At the r2SCAN level, tetragonal CoAg3Zn4 (space group No. 123) shows a cell volume per atom of 14.5 Å³/atom.

At the r2SCAN+D3(BJ) level, trigonal HfZrPtS6 (space group No. 156) (+2.25% (0001) biaxial strain) shows an a-axis length of 3.690 angstrom, a unit cell dimension c of 16.65 angstrom, a crystal density of 5.559 g/cm3, a nearest-neighbor distance averaged over all atoms of 2.514 angstrom, a shortest Hf–neighbor distance in the first coordination shell of 2.553 angstrom and a maximum first-shell bond length around hafnium of 2.554 angstrom.

According to MACE-MPA-0 (machine-learned potential), rhombohedral Zn3Al2S5Se (space group No. 146) (-0.5% (0001) biaxial strain) has a strain energy per atom of 0.351 meV/atom and a mean in-plane stress (negative in compression) of -0.516 GPa.

At the PBEsol level, monoclinic HfNb2TiC4 (space group No. 10) shows an electronic density of states near the Fermi level (within about 0.2 eV) of 0.312 states/eV per atom, a G_Hill of 207.2 GPa, a polycrystalline Young's modulus (Hill) of 501.1 GPa, a Poisson's ratio (Voigt–Reuss–Hill average) of 0.209, a longitudinal acoustic velocity (polycrystalline average) of 8.073 km s⁻¹ and a transverse sound velocity vt of the polycrystalline aggregate of 4.894 km s⁻¹.

At the PBEsol level, tetragonal RuLiZn2 (space group No. 123) (remark: without LO-TO splitting) shows a maximum zone-center phonon frequency (no LO-TO splitting) of 404 cm⁻¹.

At the r2SCAN level, cubic Li2MgGa (space group No. 225) shows an electron-phonon resistivity at 300 K of 10.6 μΩ-cm.

According to r2SCAN+D3(BJ), 3R-WS2 (space group R3m) (+2.25% shear strain between [11-20] and [0001]) has a strain energy per atom of 0.462 meV/atom and a shear stress σs of 0.366 GPa.

At the PET-MAD-S 1.6 (machine-learned potential) level, cubic RbPN2 (space group No. 227) shows a longitudinal acoustic velocity (polycrystalline average) of 8.733 km s⁻¹, a transverse sound velocity vt of the polycrystalline aggregate of 5.213 km s⁻¹ and a Debye temperature (elastic) of 728.9 K.

At the PBEsol level, rhombohedral GaAlB2N4 (space group No. 160) shows a static dielectric constant ε0 of 10.2.

At the optB88-vdW level, cubic RuIr7 (space group No. 225) (remark: doubtful: it includes the strain energy of another functional's geometry) shows an E_form of -0.01 eV/atom.

According to r2SCAN+SOC, hexagonal YCu3Al2 (space group No. 191) has a cell volume per atom of 15.7 Å³/atom.

According to HSE06, CaFeMnGe2 (space group I-4m2) has a theoretical electronic band gap of 0.00 eV.